DFT results

| crystal | space group | system | functional | result |
|---|---|---|---|---|
| 2H-gallium monosulfide | - | -2.25% (0001) biaxial strain, out-of-plane dimension fixed | MACE-MPA-0+D3(BJ) (machine-learned potential) | E_strain 11.08 meV per atom; mean in-plane stress σ_∥ (positive = tensile) -3.800 GPa |
| TaW2 | Fmmm | +0.75% uniaxial strain along [010] | EAM (force field) | E_strain 0.950 meV per atom; uniaxial tensile stress (negative in compression) 2.476 GPa |
| HfTiO4 | Pmn21 | +3.38% shear strain between [001] and [010] | PET-MAD-S 1.6+D3(BJ) (machine-learned potential) | E_strain 0.741 meV per atom; τ_shear 0.424 GPa |
| magnesium monosulfide (MgS) | P3m1, #156 | under biaxial strain of +2% in the (0001) plane | PET-OMat-S+D3(BJ) (machine-learned potential) | E_strain 5.447 meV per atom; mean in-plane stress σ_∥ (positive = tensile) 1.920 GPa |